Simulation summary

At the r2SCAN level, Ba2Ag2Al [C2/c] shows an electronic density of states at the Fermi level N(EF) of 0.59 per eV per atom. According to r2SCAN, Cr3Mn [Immm] has an electronic density of states at the Fermi level N(EF) of 0.62 per eV per atom. According to r2SCAN, Sc8MnAl2 [Immm] has an electronic density of states at the Fermi level N(EF) of 0.77 per eV per atom. According to r2SCAN, Ga3IrY2 [Cm] has an electronic density of states at the Fermi level N(EF) of 0.56 per eV per atom.